RPBE//rev-vdW-DF2 gives *SiH₂Br₂ → *SiH₂Br + *Br over Mo(110) (remark: not checked against measurements) a reaction energy (each species adsorbed separately) of -1.16 eV.
rev-vdW-DF2 gives *CH₂C(CH₂)O → *CH₂C(CH)O + *H over Ru(10-15) (remark: not checked against measurements) a reaction energy (each species adsorbed separately) of -0.16 eV.
r²SCAN+rVV10//rev-vdW-DF2 gives *NH₂NH → *NHNH + *H over W(110) (remark: not checked against measurements) a reaction energy (each species adsorbed separately) of -0.98 eV.
optB88-vdW//rev-vdW-DF2 predicts that the formation of Ir(acac)2* + acac* from Ir(acac)3* on Ir(111) (acac: acetylacetonate) (remark: this method puts whole depositions too far uphill) has a reaction energy (each species adsorbed separately) of -0.99 eV.
optB88-vdW//r²SCAN+rVV10 gives the reaction O-H* + Ru(EtCp)(NC4H4) → O-Ru(EtCp)* + pyrrole (Ru(EtCp)(NC4H4) = (ethylcyclopentadienyl)(pyrrolyl)ruthenium) at a full inhibitor layer of bis(dimethylamino)dimethylsilane (bound by SiMe2(NMe2)2 + H* → SiC4H12N* + C2H7N; 0.7 per nm²) on methyl-terminated amorphous SiO₂ with residual OH (2.8 Si-CH₃ and 1.4 OH per nm²), a model of SiOCH (cell footprint 1.45 nm²) (remark: not checked against measurements; one patch of a glass that a learned potential made; the slab may have a lower form) a reaction energy (from the separated reactants to the adsorbed products) of 0.08 eV and a reaction energy (from the separated reactants to the separated products) of 0.98 eV.